First-principles data

[r²SCAN] (110) Ca4Mg5Sc surface (P4/mmm), 10.7 Å film: mean distance to the nearest neighbour = 3.242 Å, distance between the film's outermost nuclei = 8.538 Å, shortest distance between two atoms = 2.966 Å
[GGA-PBEsol] RbCaSb (P4/nmm), (100) surface, 16.0 Å film: electron affinity = 2.31 eV
[TASK] TeO3 (C2/m), isolated sheet, 3 layers: computed smallest direct gap = 4.159 eV
[r²SCAN] Zr6CuBi2 (P31m), Sb substituting for Bi, 1 in 6: substitution energy = -0.93 eV
[SevenNet-l3i5 (machine-learned potential)] WMo2SnS8 (Pm) (remark: doubtful: it includes the strain energy of another functional's geometry): formation energy = -0.61 eV/atom
[r²SCAN] (100) Sc3AuO6 surface (P-1), 9.6 Å film: electron affinity = 3.51 eV
[HSE12s] Sc2Co3Al, (10-10)-oriented film, about 9 Å thick (on the ordered crystal's own axes), with Fe for the outermost Co: density of states within about 0.2 eV of the Fermi level = 0.351 states/eV per atom, spin polarisation near the Fermi level = 28.78 %, largest spin moment on one atom = 3.288 μB
[PET-MAD-S 1.6 (machine-learned potential)] ordered Hf0.2Ti0.8C (I4/m), neutral Hf vacancy, 40-atom cell, from the pure elements: formation energy = 9.12 eV
[r²SCAN+D3(BJ)] (100) LaIrAl3 surface (I4mm), 4.3 Å film: surface energy = 1.55 J/m2
[PBEsol+DMFT] K2MnI5Cl (I4mm): largest lasting moment of a d shell in the paramagnet = 3.722 μB, largest instantaneous moment of a d shell = 3.893 μB
[r²SCAN] Ag3CuIn4Te8 (P-4): lattice constant a = 6.435 Å, lattice constant c = 12.79 Å
[rev-vdW-DF2] (10-10) MgY2Rh3 surface (P-3m1), 4.0 Å film (remark: doubtful): density of states within about 0.2 eV of the Fermi level = 0.564 states/eV per atom
[HSE06] MgZn5O6 (C2/m): lattice constant a = 13.13 Å, lattice constant b = 3.017 Å, lattice constant c = 6.028 Å
[r²SCAN] (11-20) ScMoO2 surface (R-3m), 9.1 Å film: mean distance to the nearest neighbour = 2.047 Å, distance between the film's outermost nuclei = 7.756 Å, shortest distance between two atoms = 2.007 Å
[MVS] Ge4Si5C3 (P3m1), neutral Si vacancy (site 4 of 5), 48-atom cell: density of states within about 0.4 eV of the Fermi level = 0.110 states/eV per atom
[HSEsol+SOC] Sc4Ni3Sn (C2/m): computed band gap = 0.00 eV
[HSE06] (100) Na3VBr6 surface (C2), 13.4 Å film (remark: doubtful: this k-mesh is coarse for a metal): ionization energy = 7.10 eV
[GGA-PBEsol] In3Ga2AlP6 (Pm), neutral P vacancy (site 1 of 6), 24-atom cell (remark: doubtful: the moment doesn't fit the electron count, so bands are partly filled on this k-mesh): net spin moment of the cell = 0.556 μB, largest spin moment on one atom = 0.063 μB
[GGA-PBEsol] zircon-type ScVO4, Nb substituting for vanadium, 1 in 6: substitution energy = -0.06 eV
[GGA-PBEsol] (11-20) KAuCl2 surface (P63/mmc), 9.9 Å film: surface energy = 0.10 J/m2
[Stillinger-Weber (force field)] ordered Hg0.5Zn0.5Se (Cm): volume = 25.3 Å³/atom
[MGGAC] Zr3Pt2AuAl3 (P31m), neutral Au vacancy, 54-atom cell: density of states within about 0.4 eV of the Fermi level = 0.521 states/eV per atom
[HSE06] (010) LiC2HO2 surface (P-1), 9.4 Å film: ionization energy = 7.34 eV
[PET-OMat-S (machine-learned potential)] Ag3AuSb4Te4 (Cm): shear modulus (Hill average) = 14.01 GPa, Young's modulus (Hill average) = 36.11 GPa, highest zone-centre vibration of the computed cell = 167.6 cm⁻¹, energy of mixing from AgSbTe and AuSbTe in the C2/m structure = 2.366 meV/atom, Poisson's ratio (Hill average) = 0.289, longitudinal speed of sound in a polycrystal = 2.567 km/s